Calculated properties

formula & symmetry & theory & result \\
\hline
Au2ZnSn & P21/m & r²SCAN & electrons per atom (filled shells, Sn 5p) 2.7; band centre from the Fermi level (filled shells, Sn 5p) -3.65 eV \\
Ba$_{2}$MgGa & R3m & r²SCAN+rVV10 & states at the Fermi level per eV per atom of its element (Ba 5d) 0.67; states at the Fermi level per eV per atom of its element (Ga 4s) 0.012; states at the Fermi level per eV per atom of its element (Ga 4p) 0.76 \\
EuRhH$_{5}$ & P2$_{1}$2$_{1}$2$_{1}$ & r²SCAN & energy of formation -0.5 eV per atom \\
Ba$_{2}$YIrO$_{6}$ & Fm$\bar{3}$m & HSE & electron density of states mass 1.4 m_e; effective density of conduction states at 300 K 4.1e+19 per cm³; hole mass 2.9 m_e; hole density of states mass 8.2 m_e; effective density of valence states at 300 K 5.9e+20 per cm³ \\